Computed values

crystal & space group & system & theory & result \\
\hline
ordered Ge0.75Si0.25O2 & C2, #5 & +2% uniaxial strain along [100] & GGA-PBE & d_max from O to its first coordination shell 1.770 Å; ⟨ε⊥⟩ -0.423 % \\
ordered Hf0.75Zr0.25O2 & Pmm2, #25 & - & GGA-PBEsol & d_max from O to its first coordination shell 2.072 Å \\
karrooite (magnesium dititanate) & - & - & GGA-PBEsol & d_max from O to its first coordination shell 2.197 Å \\
Sn5O6 & P2_1/c, #14 & +1.2% uniaxial strain along [001] & rev-vdW-DF2 & d_max from O to its first coordination shell 2.152 Å; ⟨ε⊥⟩ -0.417 % \\
ZnSiO3 (zinc metasilicate) & Ibam, #72 & -2.25% biaxial strain in the (001) plane & GGA-PBE & d_max from O to its first coordination shell 1.641 Å; out-of-plane strain normal to (001) 1.764 % \\
ordered Ga0.5Al1.5O3 & Cm, #8 & +1.5% biaxial strain in the (001) plane & GGA-PBEsol & d_max from O to its first coordination shell 2.080 Å; out-of-plane strain normal to (001) -0.785 % \\
ZrSi2O6 & C222 & +2.4% biaxial strain in the (001) plane & GGA-PBEsol & d_max from O to its first coordination shell 1.629 Å; out-of-plane strain normal to (001) -3.179 % \\
sinoite (disilicon dinitride oxide) & - & +3% biaxial strain in the (100) plane & GGA-PBEsol & d_max from O to its first coordination shell 1.631 Å; out-of-plane strain normal to (100) -1.464 % \\
Ta2O5 (ditantalum pentoxide) & Pmmn, #59 & -0.5% biaxial strain in the (100) plane & GGA-PBEsol & d_max from O to its first coordination shell 2.186 Å; out-of-plane strain normal to (100) 0.365 % \\
KHAs2O6 & P2_1/c, #14 & +3.6% biaxial strain in the (100) plane & GGA-PBE & d_max from O to its first coordination shell 1.953 Å; out-of-plane strain normal to (100) -2.488 % \\
RuWO4 & Cmmm, #65 & - & GGA-PBEsol & d_max from O to its first coordination shell 2.013 Å \\
In2GeSiO7 & Cm, #8 & -1.2% biaxial strain in the (010) plane & GGA-PBE & d_max from O to its first coordination shell 1.772 Å; out-of-plane strain normal to (010) 1.361 % \\
NbTaO5 & Pm, #6 & +3% uniaxial strain along [001] & GGA-PBE & d_max from O to its first coordination shell 2.203 Å; ⟨ε⊥⟩ -1.264 % \\
MoIrO5 & Amm2, #38 & +3% biaxial strain in the (001) plane & GGA-PBE & d_max from O to its first coordination shell 2.070 Å; out-of-plane strain normal to (001) -1.096 % \\
Zn3Cd2MgO6 & Cm, #8 & at 5 GPa & r²SCAN & d_max from O to its first coordination shell 2.190 Å; volumetric change -3.524 % \\
Cu7InO4 & C2/m, #12 & -1% biaxial strain in the (100) plane & GGA-PBEsol & d_max from O to its first coordination shell 1.850 Å; out-of-plane strain normal to (100) 1.836 % \\